Crystal & System & Functional & Ag-Cl bond order (Wiberg) & WBI(Ag–OH) \\
\hline
aqueous [AgCl(OH)]⁻ & linear, singlet & ωB97M-V/SMD//B3LYP-D4 with no outer waters & 0.34 & 0.29 \\